Crystal & Space group & Case & Theory & Result \\
\hline
HfSTe & P3m1 & +2% [11-20] uniaxial strain & PBE+D3(BJ) & mean transverse strain -0.369 % \\
Li₅TaO₅ & C2/m & +1.6% [100] uniaxial strain & GGA-PBE & theoretical smallest direct gap 3.852 eV \\
PbAl2ZrO6 & P4/mmm & at 16 GPa & r²SCAN & theoretical band gap 2.12 eV \\
PbSnSSe & Amm2 & -2% [100] uniaxial strain & rev-vdW-DF2 & volume 26.3 Å³/atom \\